Simulation summary

## gas-phase abstraction pathway from TiF₄ + GeH₃ to TiF₃ + GeH₃F
r²SCAN-D4//ωB97X-D3(BJ) results
remark: the same calculation in ωB97M-V missed its lab check on transition metals' reaction enthalpies
reaction enthalpy at 298 K: 59.4 kJ/mol